Calculated properties

r²SCAN run on amorphous In-Ga-Zn oxide (In:Ga:Zn = 5:1:6), O atom (bonded to 4 In; 2.60 Å from the defect) at an O vacancy holding one H (charge +1; as H on metal; the missing O was bonded to 4 In; nearest metals In at 1.9 Å, In at 2.3 Å, In at 2.3 Å, In at 2.4 Å and In at 3.8 Å) (remark: not checked against measurements; a learned potential made the glass; without the cell's charged background, about 0.2 eV higher per unit of positive charge; with the core hole its sign may differ) finished: initial-state O 1s binding-energy shift (relative to its element's mean in the defect-free film) = 0.50 eV, initial-state O 1s binding-energy shift (relative to the same atom without the defect) = 0.42 eV
r²SCAN run on amorphous InGaZnO4 with a low mass density of 5.24 g cm⁻³, O atom (bonded to 3 In; 3.98 Å from the defect) at interstitial H (charge +1; as a hydroxyl; nearest metals Zn at 2.6 Å, Zn at 2.6 Å, In at 2.8 Å, In at 2.9 Å and Ga at 3.2 Å) (remark: not checked against measurements; a learned potential made the glass; without the cell's charged background, about 0.2 eV higher per unit of positive charge; with the core hole its sign may differ) finished: initial-state O 1s binding-energy shift (relative to its element's mean in the defect-free film) = -0.42 eV, initial-state O 1s binding-energy shift (relative to the same atom without the defect) = 0.05 eV
r²SCAN run on a-In–Ga–Zn–O with cation ratio In:Ga:Zn = 3:1:1, O atom (neighbours Ga at 1.82 Å (which has 5 O), Zn at 1.93 Å (4 O), In at 2.11 Å (5 O); 2.78 Å from the defect) at an O vacancy (charge +2; the missing O was bonded to 2 In and 1 Zn; nearest metals In at 2.6 Å, In at 2.6 Å, Zn at 2.9 Å, Ga at 3.1 Å and In at 3.5 Å) (remark: not checked against measurements; a learned potential made the glass; includes a lasting rearrangement of the glass; without the cell's charged background, about 0.2 eV higher per unit of positive charge; with the core hole its sign may differ) finished: initial-state O 1s binding-energy shift (relative to its element's mean in the defect-free film) = -0.43 eV, initial-state O 1s binding-energy shift (relative to the same atom without the defect) = -0.74 eV
r²SCAN run on amorphous Ga-Zn oxide (Ga:Zn = 5:1), O atom (bonded to 3 Ga; 3.08 Å from the defect) at an O vacancy holding one H (charge +1; as H on metal; the missing O was bonded to 3 Ga; nearest metals Ga at 1.8 Å, Ga at 2.2 Å, Ga at 2.4 Å, Ga at 3.3 Å and Ga at 3.5 Å) (remark: not checked against measurements; a learned potential made the glass; without the cell's charged background, about 0.2 eV higher per unit of positive charge; with the core hole its sign may differ) finished: initial-state O 1s binding-energy shift (relative to its element's mean in the defect-free film) = 0.58 eV, initial-state O 1s binding-energy shift (relative to the same atom without the defect) = 0.00 eV
r²SCAN run on amorphous In-Zn oxide (In:Zn = 1:1), O atom (bonded to 4 Zn; to 1 In and 3 Zn without the defect; 2.19 Å from the defect) at interstitial H (charge -1; as a hydroxyl; nearest metals In at 2.6 Å, Zn at 2.6 Å, In at 2.6 Å, Zn at 2.7 Å and In at 2.9 Å) (remark: not checked against measurements; a learned potential made the glass; it may ionize in a larger cell; metals trap two of the electrons, and in HSE06 such forms are almost never as stable as charge +1; without the cell's charged background, about 0.2 eV higher per unit of positive charge; with the core hole its sign may differ) finished: initial-state O 1s binding-energy shift (relative to its element's mean in the defect-free film) = 0.12 eV, initial-state O 1s binding-energy shift (relative to the same atom without the defect) = 0.08 eV
r²SCAN run on amorphous indium zinc oxide with an atomic In:Zn ratio of 1:3, O atom (bonded to 4 Zn; to 1 In and 3 Zn without the defect; 3.00 Å from the defect) at an O vacancy (charge 0; the missing O was bonded to 1 In and 3 Zn; nearest metals In at 1.7 Å, Zn at 1.8 Å, Zn at 1.9 Å, Zn at 2.3 Å and Zn at 3.4 Å) (remark: not checked against measurements; a learned potential made the glass; with the core hole its sign may differ) finished: initial-state O 1s binding-energy shift (relative to its element's mean in the defect-free film) = -0.52 eV, initial-state O 1s binding-energy shift (relative to the same atom without the defect) = -0.10 eV
r²SCAN run on amorphous Ga2O3, O atom (bonded to 3 Ga; 3.48 Å from the defect) at an O vacancy holding one H (charge -1; as H on metal; the missing O was bonded to 3 Ga; nearest metals Ga at 1.3 Å, Ga at 1.8 Å, Ga at 2.5 Å, Ga at 3.0 Å and Ga at 3.1 Å) (remark: not checked against measurements; a learned potential made the glass; metals trap two of the electrons, and in HSE06 such forms are almost never as stable as charge +1; without the cell's charged background, about 0.2 eV higher per unit of positive charge; with the core hole its sign may differ) finished: initial-state O 1s binding-energy shift (relative to its element's mean in the defect-free film) = 0.11 eV, initial-state O 1s binding-energy shift (relative to the same atom without the defect) = -0.64 eV
r²SCAN run on a-In–Ga–Zn–O with cation ratio In:Ga:Zn = 5:1:3, O vacancy holding two H (charge +2) (remark: not checked against measurements; a learned potential made the glass; without the cell's charged background, about 0.2 eV higher per unit of positive charge; with the core hole its sign may differ; some sites include a lasting rearrangement of the glass) finished: initial-state O 1s binding-energy shift (averaged over the O other than a hydroxyl's within 4 Å of the defect, relative to the same atoms without it, mean over 4 sites) = 0.14 eV, initial-state O 1s binding-energy shift (averaged over the O other than a hydroxyl's within 4 Å of the defect, relative to the same atoms without it, lowest of 4 sites) = 0.08 eV, initial-state O 1s binding-energy shift (averaged over the O other than a hydroxyl's within 4 Å of the defect, relative to the same atoms without it, highest of 4 sites) = 0.22 eV
r²SCAN run on amorphous In-Ga-Zn oxide (In:Ga:Zn = 1:1:2), O atom (bonded to 1 In and 3 Zn; to 1 In, 1 Ga and 2 Zn without the defect; 2.35 Å from the defect) at an O vacancy (charge +2; the missing O was bonded to 1 In, 1 Ga and 2 Zn; nearest metals Zn at 1.8 Å, In at 2.3 Å, Zn at 2.5 Å, Zn at 3.0 Å and Ga at 3.1 Å) (remark: not checked against measurements; a learned potential made the glass; includes a lasting rearrangement of the glass; without the cell's charged background, about 0.2 eV higher per unit of positive charge; with the core hole its sign may differ) finished: initial-state O 1s binding-energy shift (relative to its element's mean in the defect-free film) = 0.12 eV, initial-state O 1s binding-energy shift (relative to the same atom without the defect) = 0.30 eV
r²SCAN run on a-In–Ga–Zn–O with cation ratio In:Ga:Zn = 4:2:3, O atom (bonded to 3 In; 3.19 Å from the defect) at interstitial H (charge -1; as a hydroxyl; nearest metals In at 2.6 Å, In at 2.7 Å, In at 2.8 Å, In at 2.8 Å and Zn at 3.1 Å) (remark: not checked against measurements; a learned potential made the glass; it may ionize in a larger cell; metals trap two of the electrons, and in HSE06 such forms are almost never as stable as charge +1; includes a lasting rearrangement of the glass; without the cell's charged background, about 0.2 eV higher per unit of positive charge; with the core hole its sign may differ) finished: initial-state O 1s binding-energy shift (relative to its element's mean in the defect-free film) = -0.57 eV, initial-state O 1s binding-energy shift (relative to the same atom without the defect) = -0.10 eV
r²SCAN run on amorphous indium gallium oxide with an atomic In:Ga ratio of 1:1, O atom (bonded to 2 In and 1 Ga; 2.80 Å from the defect) at an O vacancy (charge +2; the missing O was bonded to 2 In and 1 Ga; nearest metals In at 2.2 Å, In at 2.2 Å, Ga at 2.3 Å, Ga at 3.5 Å and Ga at 3.5 Å) (remark: not checked against measurements; a learned potential made the glass; without the cell's charged background, about 0.2 eV higher per unit of positive charge; with the core hole its sign may differ) finished: initial-state O 1s binding-energy shift (relative to its element's mean in the defect-free film) = 0.36 eV, initial-state O 1s binding-energy shift (relative to the same atom without the defect) = 0.46 eV
r²SCAN run on a-In–Ga–Zn–O with cation ratio In:Ga:Zn = 2:1:2, O atom (bonded to 3 In; 3.73 Å from the defect) at interstitial H (charge -1; as a hydroxyl; nearest metals In at 2.6 Å, In at 2.6 Å, Zn at 2.7 Å, Zn at 2.8 Å and Zn at 3.0 Å) (remark: not checked against measurements; a learned potential made the glass; it may ionize in a larger cell; metals trap two of the electrons, and in HSE06 such forms are almost never as stable as charge +1; includes a lasting rearrangement of the glass; without the cell's charged background, about 0.2 eV higher per unit of positive charge; with the core hole its sign may differ) finished: initial-state O 1s binding-energy shift (relative to its element's mean in the defect-free film) = -0.04 eV, initial-state O 1s binding-energy shift (relative to the same atom without the defect) = 0.11 eV
r²SCAN run on a-In–Ga–Zn–O with cation ratio In:Ga:Zn = 1:3:2, O atom (bonded to 1 In, 1 Ga and 2 Zn; 3.57 Å from the defect) at interstitial H (charge -1; as a hydroxyl; nearest metals Zn at 2.4 Å, In at 2.7 Å, In at 2.8 Å, Ga at 2.8 Å and Ga at 3.0 Å) (remark: not checked against measurements; a learned potential made the glass; it may ionize in a larger cell; metals trap two of the electrons, and in HSE06 such forms are almost never as stable as charge +1; without the cell's charged background, about 0.2 eV higher per unit of positive charge; with the core hole its sign may differ) finished: initial-state O 1s binding-energy shift (relative to its element's mean in the defect-free film) = 0.14 eV, initial-state O 1s binding-energy shift (relative to the same atom without the defect) = 0.06 eV
r²SCAN run on amorphous gallium zinc oxide with an atomic Ga:Zn ratio of 1:1, O atom (bonded to 2 Ga and 2 Zn; 2.87 Å from the defect) at an O vacancy (charge +2; the missing O was bonded to 1 Ga and 3 Zn; nearest metals Zn at 2.0 Å, Zn at 2.3 Å, Zn at 2.5 Å, Ga at 3.2 Å and Ga at 3.2 Å) (remark: not checked against measurements; a learned potential made the glass; includes a lasting rearrangement of the glass; without the cell's charged background, about 0.2 eV higher per unit of positive charge; with the core hole its sign may differ) finished: initial-state O 1s binding-energy shift (relative to its element's mean in the defect-free film) = 0.47 eV, initial-state O 1s binding-energy shift (relative to the same atom without the defect) = 0.33 eV
r²SCAN run on a-In–Ga–Zn–O with cation ratio In:Ga:Zn = 10:1:1, O atom (bonded to 2 In and 1 Ga; 2.75 Å from the defect) at interstitial H (charge -1; as a hydroxyl; nearest metals Ga at 2.4 Å, In at 2.4 Å, Zn at 2.6 Å, In at 2.8 Å and In at 3.1 Å) (remark: not checked against measurements; a learned potential made the glass; metals trap two of the electrons, and in HSE06 such forms are almost never as stable as charge +1; includes a lasting rearrangement of the glass; without the cell's charged background, about 0.2 eV higher per unit of positive charge; with the core hole its sign may differ) finished: initial-state O 1s binding-energy shift (relative to its element's mean in the defect-free film) = -0.32 eV, initial-state O 1s binding-energy shift (relative to the same atom without the defect) = -0.31 eV
r²SCAN run on amorphous In-Ga-Zn oxide (In:Ga:Zn = 3:1:2), O atom (neighbours Ga at 1.88 Å (which has 5 O), Zn at 2.08 Å (5 O), In at 2.09 Å (5 O), Zn at 2.19 Å (5 O); 3.2 Å from the defect) at an O vacancy holding one H (charge +1; as H on metal; the missing O was bonded to 3 In; nearest metals In at 2.1 Å, In at 2.2 Å, In at 2.6 Å, Zn at 3.3 Å and Zn at 3.5 Å) (remark: not checked against measurements; a learned potential made the glass; without the cell's charged background, about 0.2 eV higher per unit of positive charge; with the core hole its sign may differ) finished: initial-state O 1s binding-energy shift (relative to its element's mean in the defect-free film) = 0.15 eV, initial-state O 1s binding-energy shift (relative to the same atom without the defect) = -0.25 eV